Calculated properties

| Crystal | Symmetry | Case | expt. | Theory | Remark | Result |
|---|---|---|---|---|---|---|
| PdMnFe2 | Fm-3m, cubic | at a pressure of 20 GPa | - | PBEsol | doubtful | net magnetic moment 1.71 μB per atom |
| SnPtCa2 | Cmc2_1, orthorhombic | - | - | MACE-MPA-0 (machine-learned potential) | - | shear modulus (Hill average) 21.08 GPa; Young's modulus (Hill average) 55.64 GPa; Poisson's ratio (Hill average) 0.320; longitudinal speed of sound in a polycrystal 3.502 km/s; transverse speed of sound in a polycrystal 1.802 km/s; elastic Debye temperature 204.9 K |
| AlGaSe3 | Cmc2_1, orthorhombic | - | - | PBEsol+D3(BJ) | - | calculated band gap 1.86 eV |
| Zn7Ta | Fm-3m, cubic | - | - | PBEsol | - | volume 14.5 Å³ per atom |
| C3H5N9 | P-1, triclinic | at a pressure of 3 GPa | - | r²SCAN+D3(BJ) | - | longest distance from H to its first shell of neighbours 1.090 Å; change in volume -12.55 % |
| Ga4As3F3 | Cm | - | - | HSE06@PBE | - | calculated band gap 1.64 eV |
| CdI2-type hafnium ditelluride | - | - | - | LDA | - | density of states within about 0.2 eV of the Fermi level 0.319 states/eV per atom; mean Fermi velocity 5.570 10⁵ m/s |
| C5H3BrN2O2 | P1, triclinic | at a pressure of 4 GPa | - | r²SCAN+D3(BJ) | doubtful | hole mass (harmonic mean over directions) 2.006 m_e |
| SnLi2Se2Te | Cmc2_1, orthorhombic | at a pressure of 0.5 GPa | - | r2SCAN | - | calculated band gap 1.80 eV |
| CaGa2S4 | I422 | - | - | MACE-MPA-0 (machine-learned potential) | - | elastic constant C44 24.29 GPa; Poisson's ratio (Hill average) 0.283 |
| C48H20Cl4 | P-1, triclinic | at a pressure of 2 GPa | - | DD-r²SCANH | - | calculated smallest direct gap 3.253 eV |
| MgMn2O8 | P-3m1 | - | - | HSE06+D3(BJ) | doubtful | hole mass (harmonic mean over directions) 2.912 m_e |
| Sc4Ag2ZnAl | R-3m | - | - | r2SCAN | - | formation energy -0.37 eV per atom |
| PtNO2F6 | Cmmm, orthorhombic | at a pressure of 6 GPa | - | TM | - | net magnetic moment 0.10 μB per atom |
| ULi4Na2O6 | P-3m1, trigonal | - | - | HSE06 | - | density 3.934 g/cm³; mean distance to the nearest neighbour 2.110 Å; lattice constant a 5.998 Å; lattice constant c 5.524 Å; mean distance from the Na site to its 3 nearest neighbours 2.220 Å |
| C10H8Br2Cl2N2Pt | P-1, triclinic | - | - | PET-MAD-S 1.6+D3(BJ) (machine-learned potential) | - | lowest optical phonon at the zone centre (negative if imaginary) 36.32 cm⁻¹ |
| Ag16RuCo | C2/m, monoclinic | - | - | r2SCAN | - | net magnetic moment 0.19 μB per atom |
| iron carbide | R-3c, rhombohedral | uud state | Fe3C (Pnma): band gap 0 eV (a metal, no gap) | PBEsol | - | calculated band gap 0.00 eV |
| Ti5FeSn2O | Cm | - | - | SOGGA | - | net magnetic moment 0.30 μB per atom |
| AlInBP3 | Imm2, orthorhombic | - | - | rSCAN | - | hole mass (harmonic mean over directions) 0.274 m_e |
| C2H9N4O4As | Cc | on the lattice of C2H9N4O4P | - | LDA | - | calculated band gap 4.79 eV |
| In4AgPd3Ca2 | P-4m2, tetragonal | - | - | r2SCAN | doubtful | density of states within about 0.2 eV of the Fermi level 0.456 states/eV per atom |
| Cr2PdCu | P4/mmm | - | - | r2SCAN | - | net magnetic moment 0.00 μB per atom |
| HgAgS | Ima2, orthorhombic | - | - | PBEsol+D3(BJ) | doubtful: it includes the strain energy of another functional's geometry | formation energy 0.03 eV per atom |
| Be2Hg2MgTe5 | R3m, rhombohedral | at a pressure of 1 GPa | - | HSE06 | - | calculated band gap 1.42 eV |
| Au2V | Cmcm, orthorhombic | -1.5% uniaxial strain parallel to [100] | - | HSE06 | doubtful | calculated band gap 0.00 eV |
| NiCo2Mn | P4/mmm, tetragonal | - | - | LDA | not the ground state; doubtful | elastic constant C13 232.0 GPa; elastic constant C33 450.5 GPa; elastic constant C44 209.2 GPa; Poisson's ratio (Hill average) 0.274; longitudinal speed of sound in a polycrystal 7.279 km/s; transverse speed of sound in a polycrystal 4.063 km/s |
| TiIn2KCl6 | R3, rhombohedral | -2% uniaxial strain parallel to [1-100] | - | PBEsol+DMFT | - | calculated band gap 0.67 eV |
| MoZrHfO6 | Cm, monoclinic | - | - | PBEsol | - | net magnetic moment 0.22 μB per atom |
| MgMnSe2 | P-4m2 | -1% biaxial strain in the (001) plane | - | AM05 | - | mean electron effective mass 1.68 electron masses |
| Zr3Pt | Cmcm | - | - | PBEsol | - | bulk modulus 120 GPa |
| CuCo | Cmmm, orthorhombic | at a pressure of 2 GPa | - | MEAM (force field) | - | enthalpy relative to the P3m1 structure 154.0 meV/atom |